Crystal, Symmetry, Functional, Result
Fe5Ti6Ge, Immm, r2SCAN, bulk resistivity times mean free path along the axis where the product is largest 19.2 ×10⁻¹⁶ Ω m²; transport spin polarization 64 %
beta-CrSr2O4, Pna21, r2SCAN+U, mean Bader basin volume V_Bader of Sr 16.7 Å³; mean Bader basin volume V_Bader of Cr 8.0 Å³; mean Bader basin volume V_Bader of O 15.4 Å³
Mn13Si3, P4mm, r2SCAN, Mn 3d partial density of states at the Fermi level per eV per Mn atom 0.62; Si 3p partial density of states at the Fermi level per eV per Si atom 0.20
W2Ti4Ge3C3, C2/c, r2SCAN, Ti 3d partial density of states at the Fermi level per eV per Ti atom 0.83; W 5d partial density of states at the Fermi level per eV per W atom 0.64; Ge 4s partial density of states at the Fermi level per eV per Ge atom 0.026; Ge 4p partial density of states at the Fermi level per eV per Ge atom 0.25; C 2p partial density of states at the Fermi level per eV per C atom 0.068
SnMn2Tl3F9, P-3m1, r2SCAN+U, mean Bader basin volume V_Bader of Tl 28.1 Å³; mean Bader basin volume V_Bader of Mn 9.6 Å³; mean Bader basin volume V_Bader of Sn 18.1 Å³; mean Bader basin volume V_Bader of F 14.5 Å³
NiGeSe, P21/c, r2SCAN, mean Bader basin volume V_Bader of Ni 12.3 Å³; mean Bader basin volume V_Bader of Ge 16.5 Å³; mean Bader basin volume V_Bader of Se 21.3 Å³
Ru2Sc3, I4/mmm, r2SCAN, Sc 3d PDOS per atom integrated over occupied states 1.8; EF-referenced center of mass of the occupied Sc 3d partial DOS -1.78 eV; Ru 4d PDOS per atom integrated over occupied states 7.6; EF-referenced center of mass of the occupied Ru 4d partial DOS -1.96 eV
InRhMg2, I-4m2, r2SCAN, first-neighbor distance r(Mg–In) 2.88 Å; first-neighbor distance r(Mg–Rh) 2.88 Å